Relaxed structures from a DFT study of Ru on W's site at the top of the slip by 1/2[11-1] on (112) in W (Im-3m)

They can include metastable forms and reference structures, such as a clean host or a free molecule. Learned potentials proposed many of the starting structures, and made any amorphous part.

A guest at one site (RuW101), relaxed in r2SCAN with the slip held:
102
Lattice="0 -8.9631 0 8.2331 4.4815 0 0.6495 -2.2408 22.1807" pbc="T T T"
W 3.659 -6.722 0.55
W 3.66 -2.242 0.55
W 0.915 -6.721 0.551
W 0.915 -2.241 0.55
W 6.402 -2.24 0.55
W 6.403 2.24 0.551
W 1.83 -4.481 1.845
W 4.574 -4.481 1.846
W 7.319 -4.482 1.846
W 1.829 -0.001 1.844
W 4.573 0 1.845
W 7.319 0 1.845
W 2.744 -6.721 3.142
W 2.743 -2.241 3.141
W 5.491 -2.241 3.141
W 8.232 -2.241 3.141
W 5.49 2.241 3.141
W 8.232 2.24 3.141
W 0.914 -8.963 4.441
W 0.914 -4.481 4.439
W 3.659 -4.481 4.437
W 6.404 -4.481 4.44
W 3.661 -0.001 4.427
W 6.403 0 4.436
W 1.83 -6.724 5.735
W 4.572 -6.723 5.732
W 1.83 -2.239 5.735
W 4.571 -2.24 5.732
W 7.321 -2.239 5.735
W 7.32 2.24 5.735
W 2.744 -4.482 7.024
W 5.494 -4.481 7.011
W 8.24 -4.481 7.015
W 2.742 0.001 7.006
W 5.479 0 7.019
W 8.233 0 7.014
W 0.919 -6.718 8.317
W 3.653 -6.726 8.312
W 0.921 -2.243 8.316
W 3.653 -2.237 8.313
W 6.404 -2.237 8.312
W 6.405 2.235 8.312
Ru 1.866 -8.959 9.494
W 1.844 -4.482 9.61
W 4.611 -4.482 9.597
W 7.315 -4.483 9.605
W 4.523 -0.001 9.611
W 7.286 -0.001 9.595
W 1.55 -6.782 11.061
W 4.31 -6.698 11.106
W 4.314 -2.267 11.107
W 7.064 -2.255 11.098
W 1.551 -2.179 11.058
W 7.062 2.254 11.098
W 2.489 -8.963 12.343
W 2.467 -4.482 12.378
W 5.22 -4.482 12.388
W 7.961 -4.481 12.407
W 5.222 0 12.371
W 7.981 0 12.368
W 0.653 -6.727 13.668
W 3.389 -6.726 13.672
W 6.139 -6.728 13.684
W 0.654 -2.236 13.667
W 3.389 -2.237 13.671
W 6.138 -2.236 13.685
W 1.566 -8.963 14.958
W 1.565 -4.481 14.954
W 4.309 -4.482 14.963
W 7.054 -4.482 14.966
W 4.303 0 14.954
W 7.055 0 14.955
W 2.479 -6.721 16.252
W 5.223 -6.722 16.254
W 2.478 -2.242 16.251
W 5.223 -2.241 16.253
W 7.969 -2.24 16.256
W 7.969 2.24 16.256
W 0.65 -8.963 17.548
W 3.395 -8.963 17.548
W 0.649 -4.482 17.548
W 3.393 -4.481 17.55
W 6.139 0 17.548
W 6.137 -4.481 17.552
W 1.565 -6.723 18.845
W 4.308 -6.723 18.845
W 7.053 -6.722 18.845
W 1.564 -2.24 18.845
W 4.308 -2.24 18.844
W 7.053 -2.241 18.844
W 2.478 -8.963 20.14
W 2.478 -4.481 20.14
W 5.223 -4.482 20.141
W 7.969 -4.482 20.141
W 5.223 0 20.14
W 7.969 0 20.139
W 0.649 -6.722 21.435
W 3.394 -6.723 21.436
W 6.139 -6.723 21.436
W 0.649 -2.241 21.435
W 3.394 -2.24 21.437
W 6.139 -2.24 21.436

A guest at one site (RuW101), relaxed in r2SCAN with the slip held:
102
Lattice="0 -8.9631 0 8.2331 4.4815 0 0.6495 -2.2408 22.1807" pbc="T T T"
W 0.916 -6.722 0.549
W 0.915 -2.241 0.55
W 6.404 2.241 0.55
W 3.658 -6.723 0.551
W 3.659 -2.241 0.551
W 6.404 -2.241 0.551
W 1.828 -4.481 1.845
W 4.575 -4.482 1.844
W 7.318 -4.482 1.845
W 1.828 -0.001 1.845
W 4.575 0.001 1.845
W 7.318 0 1.845
W 2.746 -6.722 3.138
W 2.744 -2.241 3.141
W 5.491 -2.241 3.144
W 8.233 -2.241 3.143
W 5.487 2.241 3.139
W 8.232 2.241 3.141
W 0.915 -8.96 4.439
W 0.915 -4.485 4.439
W 3.659 -4.481 4.435
W 6.404 -4.481 4.438
W 3.659 -0.001 4.435
W 6.404 0 4.438
W 1.83 -6.722 5.719
W 4.569 -6.722 5.733
W 1.826 -2.241 5.734
W 4.573 -2.241 5.731
W 7.331 -2.241 5.737
W 7.315 2.24 5.725
W 2.74 -4.494 7.01
W 5.495 -4.478 7.008
W 8.233 -4.489 7.016
W 2.739 0.013 7.01
W 5.494 -0.003 7.008
W 8.232 0.007 7.018
Ru 0.934 -6.724 8.246
W 3.658 -6.722 8.312
W 0.911 -2.241 8.311
W 3.656 -2.241 8.304
W 6.402 -2.24 8.312
W 6.394 2.241 8.319
W 1.848 -8.976 9.594
W 1.85 -4.471 9.594
W 4.553 -4.471 9.592
W 7.323 -4.448 9.573
W 4.551 -0.008 9.591
W 7.319 -0.033 9.575
W 1.564 -6.723 11.043
W 4.299 -6.721 11.089
W 1.561 -2.242 11.104
W 4.319 -2.239 11.102
W 7.03 -2.241 11.119
W 7.078 2.24 11.077
W 2.479 -8.957 12.371
W 2.478 -4.489 12.369
W 5.224 -4.486 12.387
W 7.968 -4.48 12.379
W 5.224 0.006 12.386
W 7.968 -0.002 12.38
W 0.652 -6.723 13.669
W 3.39 -6.722 13.676
W 6.14 -6.722 13.675
W 0.65 -2.241 13.682
W 3.394 -2.241 13.683
W 6.137 -2.241 13.689
W 1.563 -8.961 14.959
W 1.564 -4.483 14.96
W 4.307 -4.483 14.961
W 7.055 -4.482 14.962
W 4.308 0.001 14.961
W 7.054 0 14.962
W 2.479 -6.723 16.253
W 5.224 -6.722 16.254
W 2.479 -2.241 16.256
W 5.224 -2.241 16.258
W 7.968 -2.241 16.256
W 7.967 2.241 16.256
W 0.65 -4.482 17.55
W 0.65 -8.963 17.55
W 3.394 -8.962 17.551
W 3.394 -4.482 17.552
W 6.137 -4.482 17.55
W 6.138 0 17.551
W 1.564 -6.722 18.847
W 4.307 -6.722 18.847
W 7.054 -6.723 18.846
W 1.565 -2.241 18.846
W 4.309 -2.241 18.848
W 7.053 -2.241 18.846
W 2.479 -8.963 20.143
W 2.479 -4.482 20.142
W 5.224 -4.482 20.141
W 7.968 -4.482 20.141
W 5.224 0 20.142
W 7.967 0.001 20.142
W 0.649 -6.722 21.436
W 3.395 -6.722 21.436
W 6.138 -6.722 21.437
W 0.65 -2.241 21.436
W 3.395 -2.241 21.436
W 6.137 -2.24 21.438

A guest at one site (RuW101), relaxed in r2SCAN with the slip held:
102
Lattice="0 -8.9631 0 8.2331 4.4815 0 0.6495 -2.2408 22.1807" pbc="T T T"
W 0.915 -6.722 0.551
W 3.658 -6.721 0.55
W 0.915 -2.241 0.551
W 3.658 -2.242 0.55
W 6.404 -2.24 0.551
W 6.404 2.24 0.55
W 1.828 -4.482 1.844
W 4.573 -4.481 1.844
W 1.828 0 1.845
W 4.575 0 1.843
W 7.317 0 1.843
W 7.322 -4.481 1.85
W 2.745 -6.725 3.142
W 2.745 -2.238 3.143
W 5.489 -2.241 3.138
W 8.232 -2.243 3.142
W 5.489 2.241 3.138
W 8.232 2.242 3.142
W 0.911 -4.481 4.429
W 3.658 -4.482 4.433
W 6.396 -4.482 4.441
W 3.662 0 4.423
W 6.399 0 4.435
W 0.93 -8.963 4.451
W 1.831 -6.713 5.726
W 4.566 -6.74 5.732
W 1.831 -2.249 5.726
W 4.566 -2.223 5.733
W 7.325 -2.246 5.727
W 7.325 2.245 5.727
W 2.747 -4.482 7
W 5.484 -4.482 7.01
W 8.227 -4.481 7.007
Ru 2.737 0.002 7.005
W 5.5 -0.001 7.002
W 8.238 0 7.009
W 0.926 -6.737 8.289
W 3.659 -6.72 8.306
W 0.926 -2.226 8.289
W 3.658 -2.244 8.305
W 6.393 -2.24 8.304
W 6.394 2.24 8.303
W 1.831 -8.962 9.597
W 1.841 -4.481 9.583
W 4.55 -4.482 9.594
W 7.339 -4.482 9.589
W 4.559 -0.001 9.565
W 7.323 0 9.583
W 1.557 -6.735 11.089
W 4.317 -6.729 11.087
W 1.557 -2.227 11.089
W 4.319 -2.235 11.087
W 7.052 -2.239 11.097
W 7.051 2.238 11.096
W 2.48 -8.964 12.383
W 2.482 -4.482 12.37
W 5.225 -4.482 12.387
W 7.968 -4.481 12.383
W 5.22 0 12.379
W 7.966 0 12.38
W 0.65 -6.722 13.682
W 3.393 -6.722 13.68
W 6.138 -6.722 13.682
W 0.65 -2.241 13.682
W 3.393 -2.241 13.68
W 6.139 -2.241 13.682
W 1.564 -8.963 14.963
W 1.565 -4.481 14.959
W 4.309 -4.481 14.961
W 7.054 -4.482 14.964
W 4.308 0 14.963
W 7.052 0 14.962
W 2.48 -6.722 16.257
W 5.223 -6.723 16.257
W 2.479 -2.241 16.257
W 5.223 -2.241 16.257
W 7.968 -2.24 16.258
W 7.968 2.24 16.257
W 0.65 -8.963 17.552
W 3.394 -8.963 17.552
W 0.65 -4.482 17.551
W 3.394 -4.481 17.551
W 6.138 -4.482 17.552
W 6.138 0 17.552
W 1.564 -6.722 18.847
W 4.308 -6.722 18.848
W 7.054 -6.723 18.847
W 1.564 -2.24 18.847
W 4.308 -2.241 18.848
W 7.054 -2.241 18.848
W 2.479 -8.963 20.143
W 2.479 -4.482 20.143
W 5.224 -4.482 20.141
W 7.967 -4.481 20.143
W 5.224 0 20.141
W 7.967 0 20.143
W 0.65 -6.722 21.437
W 3.394 -6.722 21.436
W 6.138 -6.722 21.439
W 0.649 -2.241 21.437
W 3.395 -2.24 21.436
W 6.137 -2.241 21.438

A guest at one site (RuW101), relaxed in r2SCAN with the slip held:
102
Lattice="0 -8.9631 0 8.2331 4.4815 0 0.6495 -2.2408 22.1807" pbc="T T T"
Ru 0.915 -6.723 0.546
W 3.67 -6.723 0.548
W 0.915 -2.241 0.548
W 3.657 -2.241 0.548
W 6.392 -2.24 0.547
W 6.406 2.241 0.548
W 1.828 -4.473 1.844
W 4.565 -4.484 1.838
W 7.329 -4.464 1.83
W 1.828 -0.009 1.844
W 4.565 0.004 1.838
W 7.328 -0.017 1.829
W 2.73 -6.723 3.113
W 2.746 -2.241 3.136
W 5.494 -2.241 3.129
W 8.231 -2.241 3.143
W 5.497 2.241 3.126
W 8.234 2.241 3.131
W 0.915 -8.961 4.421
W 0.914 -4.484 4.421
W 3.659 -4.483 4.423
W 6.404 -4.481 4.425
W 3.659 0.002 4.423
W 6.404 0 4.425
W 1.831 -6.722 5.718
W 4.57 -6.722 5.713
W 1.829 -2.241 5.72
W 4.576 -2.241 5.72
W 7.319 -2.241 5.721
W 7.319 2.241 5.719
W 2.744 -4.482 6.998
W 5.488 -4.481 6.999
W 8.234 -4.482 7
W 2.744 0 6.998
W 5.488 0 6.999
W 8.234 0 7
W 0.917 -6.723 8.3
W 3.659 -6.722 8.298
W 0.915 -2.241 8.301
W 3.657 -2.241 8.299
W 6.404 -2.241 8.299
W 6.403 2.241 8.297
W 1.829 -8.963 9.589
W 1.83 -4.481 9.588
W 4.574 -4.48 9.587
W 7.318 -4.482 9.589
W 4.575 -0.002 9.587
W 7.318 0.001 9.588
W 1.563 -6.722 11.098
W 4.309 -6.722 11.096
W 1.564 -2.241 11.098
W 4.308 -2.241 11.097
W 7.053 -2.24 11.096
W 7.055 2.241 11.097
W 2.479 -8.963 12.388
W 2.479 -4.482 12.387
W 5.225 -4.482 12.386
W 7.968 -4.481 12.387
W 5.223 0 12.388
W 7.967 0 12.387
W 0.649 -6.722 13.688
W 3.395 -6.721 13.686
W 6.138 -6.723 13.688
W 0.65 -2.241 13.688
W 3.395 -2.242 13.686
W 6.137 -2.241 13.688
W 1.564 -8.963 14.968
W 1.564 -4.481 14.966
W 4.308 -4.482 14.97
W 7.053 -4.482 14.969
W 4.308 0 14.968
W 7.054 0 14.968
W 2.478 -6.722 16.263
W 5.224 -6.723 16.263
W 2.478 -2.241 16.263
W 5.224 -2.24 16.263
W 7.968 -2.241 16.263
W 7.968 2.241 16.264
W 0.648 -8.963 17.558
W 3.394 -8.963 17.555
W 0.65 -4.481 17.556
W 3.393 -4.482 17.557
W 6.142 -4.482 17.564
W 6.137 0 17.556
W 1.565 -6.725 18.855
W 4.309 -6.722 18.851
W 7.052 -6.721 18.853
W 1.565 -2.238 18.855
W 4.309 -2.241 18.851
W 7.053 -2.242 18.853
W 2.481 -8.963 20.134
W 2.478 -4.482 20.145
W 5.218 0 20.147
W 7.966 0 20.14
W 5.215 -4.481 20.151
W 7.983 -4.481 20.164
W 0.651 -6.713 21.433
W 3.384 -6.739 21.446
W 6.147 -6.72 21.437
W 0.651 -2.249 21.432
W 3.383 -2.224 21.446
W 6.147 -2.244 21.436

A guest at one site (RuW101), relaxed in r2SCAN with the slip held:
102
Lattice="0 -8.9631 0 8.2331 4.4815 0 0.6495 -2.2408 22.1807" pbc="T T T"
W 3.65 -6.719 0.545
W 3.65 -2.243 0.545
W 6.414 -2.224 0.537
W 6.414 2.223 0.536
W 0.914 -6.731 0.551
W 0.913 -2.232 0.551
W 1.815 -4.482 1.818
W 4.583 -4.482 1.831
W 7.319 -4.481 1.837
W 1.832 0 1.842
W 4.579 0 1.835
W 7.316 0 1.848
W 2.745 -6.721 3.13
W 2.745 -2.242 3.13
W 5.488 -2.241 3.131
W 8.233 -2.238 3.127
W 5.488 2.241 3.131
W 8.233 2.238 3.128
W 0.915 -8.963 4.426
W 0.916 -4.482 4.423
W 3.655 -4.481 4.419
W 6.405 -4.481 4.424
W 3.661 0 4.426
W 6.404 0 4.426
W 1.83 -6.722 5.719
W 4.573 -6.723 5.72
W 1.829 -2.241 5.719
W 4.573 -2.24 5.72
W 7.319 -2.241 5.72
W 7.319 2.241 5.72
W 2.745 -4.482 6.999
W 5.489 -4.482 6.998
W 8.233 -4.481 7.001
W 2.743 0 7
W 5.49 0 6.999
W 8.233 0 7
W 0.916 -6.723 8.3
W 3.659 -6.723 8.298
W 0.915 -2.24 8.299
W 3.659 -2.24 8.299
W 6.403 -2.241 8.3
W 6.403 2.241 8.301
W 1.831 -8.963 9.59
W 1.831 -4.482 9.59
W 4.572 -4.481 9.589
W 7.318 -4.481 9.59
W 4.572 -0.001 9.589
W 7.32 -0.001 9.588
W 1.563 -6.721 11.1
W 4.31 -6.721 11.1
W 1.565 -2.241 11.099
W 4.31 -2.242 11.099
W 7.052 -2.241 11.099
W 7.052 2.241 11.099
W 2.479 -8.964 12.387
W 2.479 -4.481 12.388
W 5.224 -4.482 12.39
W 7.968 -4.482 12.389
W 5.223 0.001 12.39
W 7.967 0 12.389
W 0.65 -6.722 13.688
W 3.392 -6.723 13.689
W 6.14 -6.722 13.688
W 0.65 -2.241 13.687
W 3.394 -2.241 13.69
W 6.138 -2.241 13.69
W 1.564 -8.964 14.968
W 1.564 -4.481 14.968
W 4.309 -4.482 14.969
W 7.053 -4.481 14.969
W 4.309 0.001 14.968
W 7.053 0 14.969
W 2.479 -6.722 16.262
W 5.221 -6.722 16.263
W 2.478 -2.241 16.264
W 5.228 -2.241 16.27
W 7.967 -2.241 16.265
W 7.968 2.241 16.262
W 0.65 -8.961 17.561
W 3.394 -8.963 17.558
W 0.649 -4.484 17.561
W 3.394 -4.481 17.558
W 6.138 -4.48 17.559
W 6.138 -0.002 17.559
W 1.567 -6.722 18.84
W 7.051 -6.722 18.846
W 4.303 -6.722 18.854
W 1.564 -2.241 18.852
W 4.3 -2.241 18.857
W 7.068 -2.241 18.87
W 5.233 -4.479 20.144
W 7.97 -4.49 20.137
W 5.232 -0.003 20.143
W 7.969 0.009 20.137
W 2.468 -8.946 20.152
W 2.469 -4.499 20.151
Ru 0.649 -6.722 21.434
W 3.405 -6.723 21.434
W 6.14 -6.722 21.435
W 0.649 -2.241 21.434
W 3.392 -2.241 21.434
W 6.127 -2.24 21.435
